{"formula": "UCuSb2 (100)", "sg": "P4/nmm", "case": "t_film = 4.3 Å", "xc": "SevenNet-l3i5 (machine-learned potential)", "surface formation energy [J/m2]": 0.79}
{"formula": "MoCo2", "sg": "Cmcm", "case": "(001) surface, 4.1 Å film", "xc": "PBEsol", "surface formation energy [J/m2]": 2.86}
{"formula": "MgNi6Ge6", "sg": "P6/mmm", "case": "(10-11) surface, 11.4 Å film", "xc": "LDA", "remark": "doubtful: it includes the strain energy of another functional's geometry", "surface formation energy [J/m2]": 1.33}
{"formula": "Y4CuIn (010)", "sg": "P21/m", "case": "t_film = 10.4 Å", "xc": "r2SCAN", "surface formation energy [J/m2]": 1.19}
{"formula": "PtPdNi2 (11-20)", "sg": "R-3m", "case": "t_film = 5.3 Å", "xc": "MACE-MPA-0 (machine-learned potential)", "surface formation energy [J/m2]": 1.87}
{"formula": "SrCuNiF6 (100)", "sg": "C2", "case": "t_film = 8.1 Å", "xc": "r2SCAN", "surface formation energy [J/m2]": 0.56}
{"formula": "Fr2NiCl6 (110)", "sg": "Fm-3m", "case": "t_film = 10.9 Å", "xc": "PET-MAD-S 1.6 (machine-learned potential)", "surface formation energy [J/m2]": 0.19}
{"formula": "ScHfCoZn (110)", "sg": "P4mm", "case": "t_film = 4.5 Å", "xc": "r²SCAN+rVV10", "remark": "doubtful: it includes the strain energy of another functional's geometry", "surface formation energy [J/m2]": 1.89}
{"formula": "FeCo4Ni8 (110)", "sg": "C2/m", "case": "t_film = 9.5 Å", "xc": "BEEF-vdW", "remark": "doubtful: it includes the strain energy of another functional's geometry", "surface formation energy [J/m2]": 2.47}
{"formula": "WRh3", "sg": "Pmmn", "case": "(100) surface, 4.3 Å film", "xc": "HSE06", "remark": "doubtful: it includes the strain energy of another functional's geometry", "surface formation energy [J/m2]": 2.61}
{"formula": "TiRuCoGe", "sg": "F-43m", "case": "(110) surface, 8.4 Å film", "xc": "PBEsol", "surface formation energy [J/m2]": 1.87}
{"formula": "Nb3In (110)", "sg": "P4/mmm", "case": "t_film = 7.2 Å", "xc": "r2SCAN", "surface formation energy [J/m2]": 1.93}
{"formula": "SiC (010)", "sg": "Amm2", "case": "t_film = 12.6 Å", "xc": "HISS", "remark": "doubtful: it includes the strain energy of another functional's geometry", "surface formation energy [J/m2]": 2.88, "measured": "SiC (phase not stated): mean surface energy 2.8 J/m² (ceramic)"}
{"formula": "ScAl2Si (100)", "sg": "I-4m2", "case": "t_film = 9.7 Å", "xc": "HISS", "remark": "doubtful: it includes the strain energy of another functional's geometry", "surface formation energy [J/m2]": 1.34}
{"formula": "CaPtAl (010)", "sg": "Pbcm", "case": "t_film = 7.5 Å", "xc": "BEEF-vdW", "remark": "doubtful: it includes the strain energy of another functional's geometry", "surface formation energy [J/m2]": 1.19}
{"formula": "Pt2Ni3Al5 (101)", "sg": "P4/mmm", "case": "t_film = 11.6 Å", "xc": "r²SCAN+rVV10", "surface formation energy [J/m2]": 2.46}
{"formula": "ZnSn2Bi (11-20)", "sg": "R3m", "case": "t_film = 8.7 Å", "xc": "r2SCAN", "surface formation energy [J/m2]": 0.39}
{"formula": "HfTiSi (001)", "sg": "P4/nmm", "case": "t_film = 14.5 Å", "xc": "HSE06", "remark": "doubtful: it includes the strain energy of another functional's geometry", "surface formation energy [J/m2]": 1.98}
{"formula": "Co3NiCu3 (010)", "sg": "Imm2", "case": "t_film = 8.7 Å", "xc": "BEEF-vdW", "remark": "doubtful: it includes the strain energy of another functional's geometry", "surface formation energy [J/m2]": 1.93}
{"formula": "Sc2Ti2Sn2N (001)", "sg": "I4/mmm", "case": "t_film = 22.1 Å", "xc": "r²SCAN+rVV10", "remark": "doubtful: it includes the strain energy of another functional's geometry", "surface formation energy [J/m2]": 0.90}
{"formula": "TaWMo (110)", "sg": "I4mm", "case": "t_film = 13.5 Å", "xc": "MS-PBEl", "remark": "doubtful: it includes the strain energy of another functional's geometry", "surface formation energy [J/m2]": 3.13}
{"formula": "NbAu2 (001)", "sg": "I4/mmm", "case": "t_film = 12.1 Å", "xc": "HSE06", "remark": "doubtful: it includes the strain energy of another functional's geometry", "surface formation energy [J/m2]": 1.07}
{"formula": "Fe2Co2Ni", "sg": "I4mm", "case": "(100) surface, 7.4 Å film", "xc": "r2SCAN", "surface formation energy [J/m2]": 2.51}
{"formula": "MnTiF6", "sg": "Fm-3m", "case": "(001) surface, 7.9 Å film", "xc": "MACE-MPA-0 (machine-learned potential)", "surface formation energy [J/m2]": 0.32}